Computed values

Formula; Space group; Method; Remark; Formation energy referenced to the P4mm phases of Ag4TeSe and Au4TeSe [meV per atom]
monoclinic AgAu3SeTe; #8; r2SCAN+rVV10; doubtful: it includes the strain energy of another functional's geometry; -20.20
orthorhombic Ag2Au2SeTe; #35; DFT (LDA); doubtful: the cell and its end members may not have kept one structure; -28.74